r2SCAN run on CuIrYGe2 (I-4m2), Mössbauer signal from 193Ir nuclei finished: quadrupole splitting (Ir) = -1.81 mm/s, field gradient Vzz (Ir) = -11.8 ×10²¹ V/m², field gradient's asymmetry (Ir) = 0.00
r²SCAN + SOC run on Tl2Cr3S6 (C2/m) finished: orbital moments (spins along b, Tl) = 0.004 μB
r2SCAN run on Ag3IrCl6F2 (C2/m), 193Ir Mössbauer spectrum finished: quadrupole splitting (Ir) = -0.44 mm/s, field gradient Vzz (Ir) = -2.88 ×10²¹ V/m², field gradient's asymmetry (Ir) = 0.09
r²SCAN+rVV10 run on Cd(OH)Cl (P63mc) finished: rms displacement along one axis at 0 K (Cd) = 0.046 Å, rms displacement along one axis at 0 K (O) = 0.062 Å, rms displacement along one axis at 0 K (H) = 0.142 Å, rms displacement along one axis at 0 K (Cl) = 0.059 Å
r2SCAN run on ZrMnLa2S6 (P2_1/c), Va_Zr^{0} center, Zr-rich (remark: ends as Mn on Zr's site, 4.8 Å from a vacancy of Mn) finished: change of net moment = 8 μB
r2SCAN run on Al2Y3Ge2 (Immm) finished: nearest neighbours (Al–Al) = 2.49 Å, nearest neighbours (Al–Ge) = 2.52 Å, nearest neighbours (Y–Ge) = 3.00 Å, nearest neighbours (Y–Al) = 3.07 Å
r²SCAN+rVV10 run on Pt3PdBa8 (R-3m) finished: field gradient Vzz (Pt) = -3.36 ×10²¹ V/m², field gradient's asymmetry (Pt) = 0.25
r²SCAN + SOC run on MnO5Se (C2/c) finished: magnetic anisotropy constant = 0.063 MJ/m³, magnetic anisotropy energy = 0.033 meV per magnetic atom